Calculated properties

Q: What does HSE06 ΔSCF on r2SCAN+rVV10 geometries give for a surface Zr atom (bonded to 6 O, and to O of the adsorbate; 1.0 Å below the adsorbate-free surface's top heavy atom; one of 2 alike) beside intact adsorbed hexafluoroacetylacetone (enol) on bare monoclinic ZrO2(-111) (coverage 0.75 per nm²) (remark: its lab check passed, but had no case like this; its calibration, in a metal, may not carry over; at best metastable, as a reacted form is lower; less sure for a transition metal in a compound)?
A: The Zr 3d5/2 core ionization energy (relative to the vacuum level of the surface with no adsorbate, calibrated using one experimental peak) is 186.91 eV.